hexagonal Nb<sub>3</sub>MoN<sub>4</sub> (#187)
functional: r²SCAN+SOC
density of states within about 0.4 eV of the Fermi level: 0.318 states/eV per atom

orthorhombic Sc<sub>3</sub>NiC<sub>4</sub> (#71), W substitutional on Sc (8-fold site), 1 in 12
functional: r²SCAN
density of states within about 0.4 eV of the Fermi level: 0.331 states/eV per atom

PtPdNi4 (F-43m), neutral Ni vacancy, 24-atom cell, from the pure elements
functional: r²SCAN
formation energy: 0.44 eV

cubic NaCaCoH<sub>6</sub> (#216)
functional: PBEsol
bulk modulus: 47 GPa